Computed values

NaIn$_{3}$P$_{2}$Te$_{2}$ (P$\bar{4}$m2) was studied in GAM (remark: doubtful: the gap is so narrow that the bands may be inverted), where its m$_{e}$* equals 0.09 mₑ.